DFT results

PBEsol (partly with r2SCAN force constants) + T-matrix and Boltzmann transport gives phosphorus at the silicon position (P_{Si}) in 4H-carborundum (4H, Si(k) site, q = +1, defect concentration 1×10²⁰ cm⁻³, T = 300 K, RTA, free-carrier scattering neglected) (remark: the same calculation in r2SCAN missed its lab check on dopants that give free carriers; the defect's scattering is probably a little low) a phonon frequency (below which 50% of the heat is carried) of 4.6 THz and a phonon mean free path (below which 50% of the heat is carried) of 1000 nm.
r2SCAN + T-matrix and Boltzmann transport gives V on C's site in C in Fd-3m (neutral, 1 unpaired electron, 1e20 defects/cm³, 300 K, relaxation-time approximation) (remark: this method missed its lab check; leaves out scattering by the defect's spin or reorientation; rough, as its electronic state depends on the k-points) a phonon frequency (below which 50% of the heat is carried) of 8.9 THz and a phonon mean free path (below which 50% of the heat is carried) of 180 nm.
HSE06 (partly with r2SCAN force constants) + T-matrix and Boltzmann transport predicts that a substitutional oxygen atom (O_{Si}) in elemental silicon (Si) (RTA solution at 300 K, spin-1/2 defects of charge -1 at 1×10²⁰ cm⁻³, off-site O in a vacancy-interstitial-type geometry, free-carrier scattering omitted) (remark: the same calculation in r2SCAN missed its lab check on dopants that give free carriers; leaves out scattering by the defect's spin or reorientation; from a small supercell, whose images affect the defect strongly) has a phonon frequency (below which 50% of the heat is carried) of 1.2 THz and a phonon mean free path (below which 50% of the heat is carried) of 2300 nm.